DFT results

Compound & Method & Remark & Result \\
\hline
SiHCl2(ads) → SiCl2(ads) + H(ads) on the Ru(0001) surface & harmonic transition-state theory on rev-vdW-DF2 & this method missed its lab check on barriers & log10 of the forward rate constant in s⁻¹ at 200 °C 13.0; log10 of the forward rate constant in s⁻¹ at 300 °C 13.1; log10 of the forward rate constant in s⁻¹ at 400 °C 13.1; log10 of the reverse reaction rate per site in s⁻¹ at unit coverages and 300 °C 11.8 \\
the reaction SiHOC(CH3)(CHC(CH3)(O))* → SiOC(CH3)(CHC(CH3)(O))* + H* on Co(0001) & harmonic transition-state theory on optB88-vdW//rev-vdW-DF2 & the same calculation in rev-vdW-DF2 missed its lab check on barriers & log10 of the forward rate constant in s⁻¹ at 200 °C 7.1; log10 of the forward rate constant in s⁻¹ at 300 °C 8.2; log10 of the forward rate constant in s⁻¹ at 400 °C 8.9; log10 of the reverse reaction rate per site in s⁻¹ at unit coverages and 300 °C 7.8 \\
C2H4(ads) → CH2CH(ads) + H(ads) on the Rh(211) surface & harmonic transition-state theory on optB88-vdW//rev-vdW-DF2 & the same calculation in rev-vdW-DF2 missed its lab check on barriers & log10 of the forward rate constant in s⁻¹ at 200 °C 8.8; log10 of the forward rate constant in s⁻¹ at 300 °C 9.6; log10 of the forward rate constant in s⁻¹ at 400 °C 10.1; log10 of the reverse reaction rate per site in s⁻¹ at unit coverages and 300 °C 8.8; log10 of the reaction probability per gas-surface collision at 300 °C 0.0 \\
C2H6* dissociation to 2 CH3* on Mo(110) & harmonic transition-state theory on RPBE//rev-vdW-DF2 & only an estimate, as no saddle converged; the reactant is unbound in this method, so this means little & log10 of the forward rate constant in s⁻¹ at 200 °C -7.0; log10 of the forward rate constant in s⁻¹ at 300 °C -4.1; log10 of the forward rate constant in s⁻¹ at 400 °C -2.1 \\
the reaction MoO2Cl2* → MoO2Cl* + Cl* on Si-terminated tetragonal MoSi2(112) & harmonic transition-state theory on RPBE//rev-vdW-DF2 & - & log10 of the forward rate constant in s⁻¹ at 200 °C 10.8; log10 of the forward rate constant in s⁻¹ at 300 °C 11.1; log10 of the forward rate constant in s⁻¹ at 400 °C 11.4; log10 of the reaction probability per gas-surface collision at 300 °C 0.0 \\
*CH2CCHCC → *CHCCHCC + *H on the Al/Rh-terminated RhAl(110) facet & harmonic transition-state theory on rev-vdW-DF2 & this method missed its lab check on barriers & log10 of the forward rate constant in s⁻¹ at 200 °C 8.6; log10 of the forward rate constant in s⁻¹ at 300 °C 9.6; log10 of the forward rate constant in s⁻¹ at 400 °C 10.2; log10 of the reverse reaction rate per site in s⁻¹ at unit coverages and 300 °C 7.1 \\
cleavage of adsorbed CCN into CN* and C* at the γ-TiAl(110) surface terminated by Al atoms & harmonic transition-state theory on RPBE//rev-vdW-DF2 & - & log10 of the forward rate constant in s⁻¹ at 200 °C 1.0; log10 of the forward rate constant in s⁻¹ at 300 °C 3.1; log10 of the forward rate constant in s⁻¹ at 400 °C 4.7; log10 of the reverse reaction rate per site in s⁻¹ at unit coverages and 300 °C 4.8 \\
the reaction CH2CH(CH)O* → CHCH(CH)O* + H* on Ir(211) & harmonic transition-state theory on RPBE//rev-vdW-DF2 & - & log10 of the forward rate constant in s⁻¹ at 200 °C 9.7; log10 of the forward rate constant in s⁻¹ at 300 °C 10.4; log10 of the forward rate constant in s⁻¹ at 400 °C 10.8; log10 of the reverse reaction rate per site in s⁻¹ at unit coverages and 300 °C 5.3 \\
formation of Al(N(CH3)2)Br* and N(CH3)2* from Al(N(CH3)2)2Br* on the Al3Ti(110) slab terminated by Al atoms & harmonic transition-state theory on r²SCAN+rVV10//rev-vdW-DF2 & the same calculation in rev-vdW-DF2 missed its lab check on barriers & log10 of the forward rate constant in s⁻¹ at 200 °C 3.8; log10 of the forward rate constant in s⁻¹ at 300 °C 5.5; log10 of the forward rate constant in s⁻¹ at 400 °C 6.6; log10 of the reverse reaction rate per site in s⁻¹ at unit coverages and 300 °C 4.8; log10 of the reaction probability per gas-surface collision at 300 °C 0.0 \\
*AlH3I → *AlH2I + *H on the Al/Sc-terminated Al3Sc(111) facet & harmonic transition-state theory on optB88-vdW//rev-vdW-DF2 & the same calculation in rev-vdW-DF2 missed its lab check on barriers; a pose with a barely broken bond is lower; the saddle has no imaginary mode on a rigid slab & log10 of the forward rate constant in s⁻¹ at 200 °C 12.4; log10 of the forward rate constant in s⁻¹ at 300 °C 12.4; log10 of the forward rate constant in s⁻¹ at 400 °C 12.4 \\
C2H2* ⟶ CHC* + H* at the Ni-terminated (100) facet of δ-phase Ni2Si (lattice constants b < a < c) & harmonic transition-state theory on optB88-vdW//rev-vdW-DF2 & the same calculation in rev-vdW-DF2 missed its lab check on barriers & log10 of the forward rate constant in s⁻¹ at 200 °C 2.8; log10 of the forward rate constant in s⁻¹ at 300 °C 4.7; log10 of the forward rate constant in s⁻¹ at 400 °C 6.1; log10 of the reverse reaction rate per site in s⁻¹ at unit coverages and 300 °C 7.2; log10 of the reaction probability per gas-surface collision at 300 °C 0.0 \\
*Al(C2H5)Cl → *Al(C2H5) + *Cl on the Al/Ni-terminated NiAl(110) facet & harmonic transition-state theory on rev-vdW-DF2 & this method missed its lab check on barriers; no saddle was found on the path & log10 of the forward rate constant in s⁻¹ at 200 °C 8.6; log10 of the forward rate constant in s⁻¹ at 300 °C 9.5; log10 of the forward rate constant in s⁻¹ at 400 °C 10.1 \\